DFT (r2SCAN) gives diffusion of the N self-interstitial along the Σ9 (221)[1-10] symmetric tilt grain boundary in rock-salt TiN (remark: not checked against measurements) a segregation energy relative to the same defect in bulk TiN (negative = favourable) of -5.38 eV.